Computed values

compound	system	functional	remark	core-level Ni 2p3/2 binding energy (from the Fermi level, calibrated to one measured line) [eV]	core-level Ni 2p3/2 binding-energy shift (relative to the substrate's own line) [eV]
bare NiAl(110)	surface Ni atom (bonded to 6 Al and 4 Ni, and to C of the adsorbate; 0.1 Å below the adsorbate-free surface's top heavy atom; one of 2 alike) beside intact adsorbed CH2, coverage 1.08 per nm²	RPBE ΔSCF on r²SCAN+rVV10 geometries	its lab check passed, but had no case like this	852.79	-0.09